* Re at the Σ9 (114)[1-10] symmetric tilt grain boundary in bcc Mo, one solute atom per 0.84 nm²: r2SCAN (remark: not checked against measurements) segregation energy to the free surface, referenced to a substitutional solute in bulk Mo, most favourable site on either fracture surface (negative favours segregation) -0.12 eV